Simulation summary

When orthorhombic La$_5$P$_4$Te (Immm, No. 71) is calculated with r²SCAN+rVV10, the permittivity at 633 nm (ε1) is 9.9 and the permittivity at 633 nm (ε2) is 6.7.
We ran r²SCAN on rhombohedral MgOSc$_2$ (R$\bar{3}$m, No. 166) and found that its permittivity at 633 nm (ε1) is -0.03 and its permittivity at 633 nm (ε2) is 15.
We ran r²SCAN on cubic CRu$_6$Ta$_2$ (Fm$\bar{3}$m, No. 225) and found that its permittivity at 633 nm (ε1) is 22 and its permittivity at 633 nm (ε2) is 21.
When tetragonal AuNbNiTi (P4mm, No. 99) is calculated with r²SCAN, the permittivity at 633 nm (ε1) is 6.8 and the permittivity at 633 nm (ε2) is 32.
When orthorhombic AlBa$_2$Sn$_2$ (Ibam, No. 72) is calculated with r²SCAN, the permittivity at 633 nm (ε1) is 7.3 and the permittivity at 633 nm (ε2) is 13.
When AuIn2S (R-3m) is calculated with r²SCAN, the permittivity at 633 nm (ε1) is -8.3 and the permittivity at 633 nm (ε2) is 19.
We ran r²SCAN+rVV10 on orthorhombic AuORb$_4$ (Cmcm, No. 63) and found that its permittivity at 633 nm (ε1) is 0.88 and its permittivity at 633 nm (ε2) is 1.1.
When hexagonal In$_2$IrZn (P6$_3$/mmc, No. 194) is calculated with r²SCAN, the permittivity at 633 nm (ε1) is 11 and the permittivity at 633 nm (ε2) is 15.